{"formula": "zincblende InP", "case": "Nb-on-In substitution (Nb_In), charge +2", "xc": "DFT-r2SCAN", "remark": "such values missed their lab check, which had only other elements; one k-point can split like atoms by about 0.3 eV", "P 2p core-electron binding energy shift ΔCEBE referenced to defect-free bulk (initial-state model, mean of 4 atoms at a distance of 2.4 Å from the defect centre) [eV]": 0.65, "In 3d core-electron binding energy shift ΔCEBE referenced to defect-free bulk (initial-state model, mean of 12 atoms at a distance of 4.2 Å from the defect centre) [eV]": 0.61}